PET-OMat-S (machine-learned potential) predicts that Pd2CoCuIn8 (I4/mmm) has a compression modulus of 70 GPa.
MN12-SX predicts that a Mg-on-Ni substitution (Mg_Ni) (site 3 of 3) in Ba6Ni5O15 (R32) (site fraction 1/5) has a theoretical widest DOS gap near the Fermi level EF of 2.957 eV, a theoretical energy gap between occupied and unoccupied states of 2.957 eV, a total magnetization of the cell of 0.000 μ_B and a largest on-site spin moment of 0.000 μ_B.
SCAN+rVV10 gives Ge substituting for Ga in Sr3TaGa2O9 (P-3m1) (1 in 4) an electronic DOS in a window of about ±0.4 eV centered on the Fermi energy of 0.326 states/eV per atom.
MS0 predicts that CaAlSi (I41md) has an electronic DOS in a window of about ±0.4 eV centered on the Fermi energy of 0.325 states/eV per atom.
GGA-PBEsol gives PbCdSn2Se4 (C2/m) a volume of 26.0 A^3/atom.
MS0 gives a (100)-oriented surface of TaIr5 (Cmmm) (3.9 Å thick film) (remark: doubtful: it includes the strain energy of another functional's geometry) a γ_surf of 3.46 J m⁻².
HSE predicts that a (101)-oriented surface of PtIn4 (P4/nbm) (8.5 Å thick film) has an electronic DOS in a window of about ±0.2 eV centered on the Fermi energy of 0.354 states/eV per atom.
HSE gives TaPtIn (F-43m) a G_VRH of 77.59 GPa, a Young's modulus E in the Hill approximation of 203.3 GPa, an elastic stiffness constant C11 of 264.4 GPa, an elastic stiffness constant C12 of 135.2 GPa, an elastic stiffness constant C44 of 87.74 GPa and a VRH Poisson's ratio of 0.310.
HSE06+D3(BJ) predicts that a neutral H interstitial in Hf3ZrSe6Te2 (P2/m) (24-atom cell, from the pure elements) (remark: doubtful: it includes the strain energy of another functional's geometry) has a defect formation energy of 0.98 eV.
HSE gives a (100)-oriented surface of K2LiScCl6 (I4/m) (6.9 Å thick film) an electron affinity χ of 1.75 eV.
r²SCAN gives a Cd-on-Zn substitution (Cd_Zn) in CuZnGaSe3 (Cm) (site fraction 1/6) a unit-cell edge length a of 13.21 Å, a lattice parameter b of 3.989 Å, a lattice constant c of 5.657 Å, a mean dopant-site bond length (CN = 4) of 2.618 Å and a lattice volume change on a per-atom basis of 1.394 %.
HSE gives Cd8S2Se5Te (Cm) a unit-cell edge length a of 29.27 Å, a lattice parameter b of 4.338 Å and a lattice constant c of 7.518 Å.